Calculated properties

1. monoclinic Ge3Si3N8 (Pm), (001)-plane biaxial strain: -2%: PBE atomic volume 11.5 Å³/atom